compound, case, theory, remark, Mo 3d5/2 core-level binding energy relative to EF (calibrated against one experimental peak) [eV], Mo 3d5/2 BE shift from the substrate signal [eV]
Mo(110) slab with a p(2×1) array of O adatoms in threefold-coordinated hollows (½ monolayer), "surface Mo atom (bonded to O and 10 Mo, and to N of the adsorbate; 1.0 Å below the adsorbate-free surface's top heavy atom) beside intact adsorbed SiMe2(NMe2)2, 0.89 nm⁻² coverage", PBEsol ΔSCF on r2SCAN+rVV10 geometries, "its lab check passed, but had no case like this", 228.06, 0.16